Computed values

[r2SCAN] silicon carbide (space group F-43m), under equibiaxial tensile strain in the (100) plane, relaxed along the normal: strain energy (at 24% biaxial strain) = 1099.6 meV/atom, strain energy (at 26% biaxial strain) = 1241.7 meV/atom, strain energy (at 28% biaxial strain) = 1384.5 meV/atom, strain energy (at 30% biaxial strain) = 1525.7 meV/atom, strain energy (at 32% biaxial strain) = 1647.8 meV/atom
[r2SCAN] zirconium mononitride (space group Fm-3m), under equibiaxial tensile strain in the (110) plane, relaxed along the normal (remark: past the first instability in r2SCAN): strain energy (at 10% biaxial strain) = 317.0 meV/atom, strain energy (at 12% biaxial strain) = 439.8 meV/atom, strain energy (at 14% biaxial strain) = 576.3 meV/atom, strain energy (at 16% biaxial strain) = 723.9 meV/atom, strain energy (at 18% biaxial strain) = 880.5 meV/atom, strain energy (at 20% biaxial strain) = 1044.0 meV/atom
[r2SCAN] AlN (space group P63mc), ordered alloy with Bi on 1 of 8 N sites, wurtzite structure, neutral Al8N7Bi cell of symmetry P3m1, in tension along [0001], other stresses relaxed: strain energy (at 10% tensile strain) = 99.2 meV/atom
[r2SCAN] molybdenum (space group Im-3m), ordered alloy with In substituting for 1 of 16 Mo atoms, Mo15In (Pm-3m), neutral cell, [100] uniaxial tension with lateral and shear stresses relaxed: strain energy (at 1% tensile strain) = 1.6 meV/atom, strain energy (at 2.5% tensile strain) = 9.7 meV/atom, strain energy (at 5% tensile strain) = 36.5 meV/atom, strain energy (at 7.5% tensile strain) = 76.7 meV/atom, strain energy (at 10% tensile strain) = 126.5 meV/atom, strain energy (at 11.2% tensile strain) = 153.5 meV/atom
[r2SCAN+rVV10] boron nitride (space group P6_3/mmc), layered hexagonal form, shear on (0001) in [1-100], remaining stress components zero: strain energy (at 8.8% shear strain) = 1.1 meV/atom, strain energy (at 9.6% shear strain) = 1.2 meV/atom, strain energy (at 10.5% shear strain) = 1.4 meV/atom